Simulation summary

Q: What does PW6B95-D3(BJ)//ωB97X-D3(BJ) give for the reactant complex of the gas-phase abstraction Nb(CH3)3Cl2 + OH → Nb(CH2)(CH3)2Cl2 + H2O (doublet) (remark: not checked against measurements)?
A: The H(298 K) − ΣH(free reactants, 298 K) is -63.5 kJ/mol.

Q: What does r2SCAN-D4//ωB97X-D3(BJ) give for an intermediate of the gas-phase ligand exchange YCp3 + AlH3 → YHCp2 + AlH2Cp (on the singlet surface, new bonds made with the old ones still present) (remark: not checked against measurements)?
A: The H(298 K) − ΣH(free reactants, 298 K) is -99.8 kJ/mol.